bilayer of GaSe-type Ga2SSe (S-Ga-Ga-Se from the bottom) on GaSe in AbbA AccA stacking, atomic planes listed from the bottom, A/B/C for anions, layers strained to share one in-plane unit cell by rev-vdW-DF2 (remark: not checked against measurements) -> electrostatic potential jump from the vacuum below to the vacuum above 279.7 mV